Calculated properties

Within DFT (PBEsol), a single boron atom on the (100) face of molybdenum is found to have a shortest distance to an Mo atom at the transition state of the lowest-barrier hop of 2.09 angstrom, a saddle-point height over the outermost atom of the clean surface, lowest-energy hopping path of 0.38 angstrom, a net atomic charge from Bader analysis at the saddle of the easiest hop of -0.66 e and an absolute Hirshfeld spin moment of the adatom at the saddle point of the easiest hop of 0.00 μB.